4-layer MoSe2 homostructure with AbA CaC AbA BaB interlayer registry, anion positions in capital letters, lowest atomic plane first by LDA (remark: not checked against measurements) -> energy of the valence band top measured from the vacuum level above -5.219 eV, conduction band edge E_c relative to the vacuum level on the upper side -4.365 eV
R-type WSe2 homobilayer with AbA BcB stacking, +4% in-plane biaxial strain, sites labeled bottom to top, uppercase for anions and lowercase for cations by rev-vdW-DF2 with spin-orbit coupling (remark: not checked against measurements) -> VBM at Γ relative to the vacuum level above -5.037 eV, share of the VBM partial charge density in layer 1 from the bottom 45 %, share of the VBM partial charge density in layer 2 from the bottom 55 %, conduction band minimum at K relative to the top vacuum level -4.420 eV, projected weight of the lowest-energy conduction band state on layer 1 from the bottom 100 %, projected weight of the lowest-energy conduction band state on layer 2 from the bottom 0.00 %
antiparallel bilayer of CdI2-type ZnCl2 on H-MoTe2 in AbA BaC stacking, sites labeled bottom to top, uppercase for anions and lowercase for cations, strained to the same lattice parameter by r2SCAN+rVV10 (remark: not checked against measurements) -> E_VBM(K) − E_vac (top side) -4.944 eV, share of the VBM partial charge density in layer 1 from the bottom 100 %, share of the VBM partial charge density in layer 2 from the bottom 0.00 %, conduction band minimum at K relative to the top vacuum level -3.745 eV, projected weight of the lowest-energy conduction band state on layer 1 from the bottom 100 %, projected weight of the lowest-energy conduction band state on layer 2 from the bottom 0.00 %
5-layer stack of MoS2 in AbA CaC BcB CbC BaB stacking, anion positions in capital letters, lowest atomic plane first by rev-vdW-DF2 with spin-orbit coupling (remark: not checked against measurements) -> VBM at Γ relative to the vacuum level above -5.554 eV, share of the VBM partial charge density in layer 1 from the bottom 16 %, share of the VBM partial charge density in layer 2 from the bottom 43 %, share of the VBM partial charge density in layer 3 from the bottom 28 %, share of the VBM partial charge density in layer 4 from the bottom 11 %, share of the VBM partial charge density in layer 5 from the bottom 2 %
3L WSe2/MoSe2/WSe2 (AbA BcB AbA, bottom → top), sites labeled bottom to top, uppercase for anions and lowercase for cations, strained to the same lattice parameter by rev-vdW-DF2 (remark: not checked against measurements) -> energy of the valence band top measured from the vacuum level above -5.160 eV, conduction band edge E_c relative to the vacuum level on the upper side -4.055 eV
3-layer stack of α-In2Se3 (fourfold side down) in AbBcA CbBaC AbBcA stacking, anion positions in capital letters, lowest atomic plane first by r2SCAN+rVV10 (remark: not checked against measurements; rough, as the gap is nearly or fully closed) -> valence band edge position E_V relative to E_vac above the slab (at 0.30 of the path from Γ to M) -6.706 eV, share of the VBM partial charge density in layer 1 from the bottom 0.00 %, share of the VBM partial charge density in layer 2 from the bottom 0.00 %, share of the VBM partial charge density in layer 3 from the bottom 100 %, Γ-valley conduction band edge E_c relative to the vacuum level on the upper side -6.780 eV, projected weight of the lowest-energy conduction band state on layer 1 from the bottom 0.00 %
5-layer stack of WS2 in AbA BcB CaC BcB CbC stacking, anion positions in capital letters, lowest atomic plane first by optB86b-vdW (remark: not checked against measurements) -> energy of the valence band top measured from the vacuum level above -5.306 eV, conduction band edge E_c relative to the vacuum level on the upper side -4.205 eV
4-layer stack of H-MoTe2 in AbA BcB AbA BaB stacking, anion positions in capital letters, lowest atomic plane first by LDA (remark: not checked against measurements) -> energy of the valence band top measured from the vacuum level above -4.968 eV, conduction band edge E_c relative to the vacuum level on the upper side -4.191 eV
AbA CbC-stacked heterobilayer of Janus H-MoSTe (Te-Mo-S from bottom to top) on MoSe2, sites labeled bottom to top, uppercase for anions and lowercase for cations, strained to the same lattice parameter by r2SCAN+rVV10 (remark: not checked against measurements) -> VBM at Γ relative to the vacuum level above -6.131 eV, share of the VBM partial charge density in layer 1 from the bottom 1 %, share of the VBM partial charge density in layer 2 from the bottom 99 %, conduction band minimum at K relative to the top vacuum level -5.490 eV, projected weight of the lowest-energy conduction band state on layer 1 from the bottom 100 %, projected weight of the lowest-energy conduction band state on layer 2 from the bottom 0.00 %
5-layer stack of BN in Ab Ca Bc Cb Bc stacking, anion positions in capital letters, lowest atomic plane first by r2SCAN+rVV10 (remark: not checked against measurements) -> valence-band maximum (VBM) energy referenced to the upper vacuum level, at a fraction 0.93 of the path from Γ to K -6.091 eV, share of the VBM partial charge density in layer 1 from the bottom 0.00 %, share of the VBM partial charge density in layer 2 from the bottom 1 %, share of the VBM partial charge density in layer 3 from the bottom 21 %, share of the VBM partial charge density in layer 4 from the bottom 44 %, share of the VBM partial charge density in layer 5 from the bottom 34 %
a bilayer of WSSe (S-W-Se from the bottom) on MoSSe (Se-Mo-S from the bottom) in AbA BcB stacking, sites lettered from the bottom, anions in capitals, strained to a common lattice by LDA (remark: not checked against measurements) -> energy of the valence band top measured from the vacuum level above -4.733 eV, conduction band edge E_c relative to the vacuum level on the upper side -3.924 eV
SnS-type GeS monolayer, uniaxial strain ε = -2% (zigzag), other in-plane axis fixed, optimized from a polar initial guess by r2SCAN (remark: not checked against measurements) -> energy of the valence band top measured from the vacuum level above -5.358 eV, conduction band edge E_c relative to the vacuum level on the upper side -3.406 eV
R-type (AbA BcB) heterobilayer of WSSe atop MoSe2 (S-W-Se with S at the interface), sites labeled bottom to top, uppercase for anions and lowercase for cations, strained to the same lattice parameter by rev-vdW-DF2 with spin-orbit coupling (remark: not checked against measurements) -> VBM at Γ relative to the vacuum level above -4.734 eV, share of the VBM partial charge density in layer 1 from the bottom 47 %, share of the VBM partial charge density in layer 2 from the bottom 53 %, conduction band minimum at K relative to the top vacuum level -3.724 eV, projected weight of the lowest-energy conduction band state on layer 1 from the bottom 0.00 %, projected weight of the lowest-energy conduction band state on layer 2 from the bottom 100 %
MoS2/WS2/MoS2 trilayer with AbA CaC AcA stacking (bottom to top), sites labeled bottom to top, uppercase for anions and lowercase for cations, strained to the same lattice parameter by rev-vdW-DF2 with spin-orbit coupling (remark: not checked against measurements) -> VBM at Γ relative to the vacuum level above -5.497 eV, share of the VBM partial charge density in layer 1 from the bottom 22 %, share of the VBM partial charge density in layer 2 from the bottom 63 %, share of the VBM partial charge density in layer 3 from the bottom 15 %, E_CBM(0.53 Γ→K) − E_vac (top side) -4.463 eV, projected weight of the lowest-energy conduction band state on layer 1 from the bottom 22 %
a bilayer of GaSe-type Ga2SSe (Se-Ga-Ga-S from the bottom) on H-MoTe2 in AbA BccB stacking, sites lettered from the bottom, anions in capitals, strained to a common lattice by HSE06 on r2SCAN+rVV10 geometries (remark: not checked against measurements) -> E_VBM(K) − E_vac (top side) -5.486 eV, share of the VBM partial charge density in layer 1 from the bottom 100 %, share of the VBM partial charge density in layer 2 from the bottom 0.00 %, conduction band minimum at K relative to the top vacuum level -4.139 eV, projected weight of the lowest-energy conduction band state on layer 1 from the bottom 100 %, projected weight of the lowest-energy conduction band state on layer 2 from the bottom 0.00 %
anti-aligned PtSe2 bilayer in the AbC AcB registry, +4% in-plane biaxial strain, sites labeled bottom to top, uppercase for anions and lowercase for cations by rev-vdW-DF2 (remark: not checked against measurements) -> energy of the valence band top measured from the vacuum level above -5.237 eV, conduction band edge E_c relative to the vacuum level on the upper side -4.907 eV
3-layer stack of GaS in AbbA BccB CbbC stacking, anion positions in capital letters, lowest atomic plane first by LDA (remark: not checked against measurements) -> energy of the valence band top measured from the vacuum level above -5.911 eV, conduction band edge E_c relative to the vacuum level on the upper side -4.184 eV
MoSe2/Ga2Se3 heterobilayer with polar α-In2Se3-type Ga2Se3, 2×2/√3×√3 stacking, 30° rotation, mismatch taken up by the polar layer, its dipole and fourfold-coordinated side facing MoSe2 by rev-vdW-DF2 with spin-orbit coupling (remark: not checked against measurements) -> valence band maximum relative to the vacuum above (at 0.44 of the way from Γ to K in the supercell's folded zone) -5.126 eV, share of the VBM partial charge density in layer 1 from the bottom 100 %, share of the VBM partial charge density in layer 2 from the bottom 0.00 %, conduction band minimum relative to the vacuum above (at 0.25 of the way from M to K in the supercell's folded zone) -4.115 eV, projected weight of the lowest-energy conduction band state on layer 1 from the bottom 82 %, projected weight of the lowest-energy conduction band state on layer 2 from the bottom 18 %
WSe2/Ga2Se3 heterobilayer with polar α-In2Se3-type Ga2Se3, 2×2/√3×√3 interface, twist θ = 30°, polar sheet strained to commensurability, its P away from WSe2, contact on its CN = 6 side by rev-vdW-DF2 with spin-orbit coupling (remark: not checked against measurements; rough, as the gap is nearly or fully closed) -> valence band maximum relative to the vacuum above (at K in the supercell's folded zone) -5.101 eV, share of the VBM partial charge density in layer 1 from the bottom 2 %, share of the VBM partial charge density in layer 2 from the bottom 98 %, conduction band edge E_c at the supercell Γ point with respect to the vacuum above the slab -5.016 eV, projected weight of the lowest-energy conduction band state on layer 1 from the bottom 87 %, projected weight of the lowest-energy conduction band state on layer 2 from the bottom 13 %
SnS-type GeSe monolayer, under +1% biaxial strain, relaxed from a polar initial structure by PBEsol with spin-orbit coupling (remark: not checked against measurements) -> valence band maximum relative to the vacuum above (at 0.80 of the way from Γ to X) -4.479 eV, conduction band minimum relative to the vacuum above (at 0.80 of the way from Γ to X) -3.510 eV
ML HfSe2 atop polar ML CuInP2Se6, √3×√3 on 1×1, 30° twist, polar layer lattice-matched by strain, its polarization P directed toward HfSe2, contact at its Cu-side surface by rev-vdW-DF2 with spin-orbit coupling (remark: not checked against measurements) -> valence band maximum relative to the vacuum above (at Γ in the supercell's folded zone) -5.486 eV, share of the VBM partial charge density in layer 1 from the bottom 4 %, share of the VBM partial charge density in layer 2 from the bottom 96 %, conduction band minimum relative to the vacuum above (at M in the supercell's folded zone) -5.172 eV, projected weight of the lowest-energy conduction band state on layer 1 from the bottom 2 %, projected weight of the lowest-energy conduction band state on layer 2 from the bottom 98 %
a bilayer of MoSSe (Se-Mo-S from the bottom) on MoSe2 in AbA BaB stacking, sites lettered from the bottom, anions in capitals, strained to a common lattice by rev-vdW-DF2 (remark: not checked against measurements) -> energy of the valence band top measured from the vacuum level above -6.053 eV, conduction band edge E_c relative to the vacuum level on the upper side -4.893 eV
single layer of SnS-type SnS, strained by +4% along armchair and clamped along zigzag, atoms relaxed from a polar structure by r2SCAN (remark: not checked against measurements) -> energy of the valence band top measured from the vacuum level above -5.133 eV, conduction band edge E_c relative to the vacuum level on the upper side -3.146 eV
ZrSe2/In2S3 heterobilayer with polar α-In2Se3-type In2S3, 1×1 ZrSe2 on the tetrahedral side of a 1×1 polar layer strained to match, P toward ZrSe2 by HSE06 on r2SCAN+rVV10 geometries (remark: not checked against measurements) -> valence band edge position E_V relative to E_vac above the slab (at 0.12 of the path from Γ to M) -5.913 eV, share of the VBM partial charge density in layer 1 from the bottom 100 %, share of the VBM partial charge density in layer 2 from the bottom 0.00 %, M-valley conduction band edge E_c relative to the vacuum level on the upper side -5.013 eV, projected weight of the lowest-energy conduction band state on layer 1 from the bottom 1 %, projected weight of the lowest-energy conduction band state on layer 2 from the bottom 99 %
anti-aligned SnSe2 bilayer in the AbC AcB registry, -2% in-plane biaxial strain, sites labeled bottom to top, uppercase for anions and lowercase for cations by r2SCAN+rVV10 (remark: not checked against measurements) -> valence band edge position E_V relative to E_vac above the slab (at 0.24 of the path from Γ to M) -6.081 eV, share of the VBM partial charge density in layer 1 from the bottom 58 %, share of the VBM partial charge density in layer 2 from the bottom 42 %, M-valley conduction band edge E_c relative to the vacuum level on the upper side -5.217 eV, projected weight of the lowest-energy conduction band state on layer 1 from the bottom 38 %, projected weight of the lowest-energy conduction band state on layer 2 from the bottom 62 %
SnS-type SnTe monolayer, under +2% biaxial strain, relaxed from a polar initial structure by HSE06 on r2SCAN+rVV10 geometries (remark: not checked against measurements) -> valence band maximum relative to the vacuum above (at 0.80 of the way from Γ to X) -4.605 eV, conduction band minimum relative to the vacuum above (at 0.80 of the way from Γ to X) -3.329 eV
ML BN atop polar ML CuInP2Se6, √7×√7 on 1×1, 19° twist, polar layer lattice-matched by strain, its polarization P directed toward BN, contact at its Cu-side surface by rev-vdW-DF2 (remark: not checked against measurements) -> energy of the valence band top measured from the vacuum level above -5.623 eV, conduction band edge E_c relative to the vacuum level on the upper side -4.856 eV
SnS-type SnSe monolayer, strained by +2% along armchair and clamped along zigzag, atoms relaxed from a polar structure by HSE06 on r2SCAN+rVV10 geometries (remark: not checked against measurements) -> valence band maximum relative to the vacuum above (at 0.78 of the way from Γ to X) -4.844 eV, E_CBM(0.84 Γ→Y) − E_vac (top side) -3.161 eV
single-layer In2S3 with an α-In2Se3-type structure, biaxial strain of -2%, optimized from a polar starting geometry, lower metal four-coordinate and upper metal six-coordinate by PBEsol (remark: not checked against measurements; another form is lower than the polar one) -> energy of the valence band top measured from the vacuum level above -6.913 eV, conduction band edge E_c relative to the vacuum level on the upper side -5.696 eV
AbA–BcB stacking of bilayer WSSe with its Se-W-S sheets in Se-to-Se contact, anion positions in capital letters, lowest atomic plane first by rev-vdW-DF2 with spin-orbit coupling (remark: not checked against measurements) -> E_VBM(K) − E_vac (top side) -5.792 eV, share of the VBM partial charge density in layer 1 from the bottom 1 %, share of the VBM partial charge density in layer 2 from the bottom 99 %, E_CBM(0.55 Γ→K) − E_vac (top side) -4.567 eV, projected weight of the lowest-energy conduction band state on layer 1 from the bottom 58 %, projected weight of the lowest-energy conduction band state on layer 2 from the bottom 42 %
parallel bilayer of CdI2-type PbCl2 on InSe in AbbA CaB stacking, sites labeled bottom to top, uppercase for anions and lowercase for cations, strained to the same lattice parameter by LDA (remark: not checked against measurements) -> energy of the valence band top measured from the vacuum level above -6.004 eV, conduction band edge E_c relative to the vacuum level on the upper side -4.666 eV
monolayer InSe on a polar monolayer of α-In2Se3, 1×1 on 1×1 cells, the polar layer strained to fit, the polar layer's dipole towards InSe, which lies on its fourfold side by HSE06 on r2SCAN+rVV10 geometries (remark: not checked against measurements) -> valence band edge position E_V relative to E_vac above the slab (at 0.26 of the path from Γ to M) -5.518 eV, share of the VBM partial charge density in layer 1 from the bottom 100 %, share of the VBM partial charge density in layer 2 from the bottom 0.00 %, Γ-valley conduction band edge E_c relative to the vacuum level on the upper side -4.267 eV, projected weight of the lowest-energy conduction band state on layer 1 from the bottom 38 %, projected weight of the lowest-energy conduction band state on layer 2 from the bottom 62 %